a-Ge27As20Te53 | DFT (r2SCAN) (remark: a learned potential made the glass) | static dielectric constant: 25.352